Compound & Space group & Method & Remark & Calculated band gap [eV] \\
\hline
RbPbF3 & R3c & DFT-HSE06 & - & 5.2 \\
TlAuSe & P4/nmm & DFT-HSE06 & - & 0.1 \\
Na2NiP2 & Cmcm & DFT-HSE06 & - & 1.0 \\
Nd2SbTe3 & P4_2/nmc & r2SCAN+rVV10 & 4f levels left out & 0.0 \\
BaMg2Ge2 & I4/mmm & r2SCAN+rVV10 & - & 0.0 \\
MgBe4S5 & I-4 & DFT-HSE06 & - & 4.2 \\
TlBiF4 & P4/mmm & r2SCAN+rVV10 & - & 4.0 \\
Cu3Ga7S12 & P-4 & HSE06+D3 & - & 2.0 \\
BiBrCl2 & Immm & DFT-HSE06 & - & 2.3 \\
Re2Pt2B & P6_3/mmc & DFT-r2SCAN & - & 0.0 \\
Sr4BiSbO & I4mm & DFT-HSE06 & - & 1.6 \\
CaMgAsH & P3m1 & DD-r2SCANH with spin-orbit coupling & - & 2.5 \\